[BEEF-vdW] Y2Cu2GeSn [P3m1, no. 156]: density of states within about 0.2 eV of the Fermi level = 0.179 states/eV per atom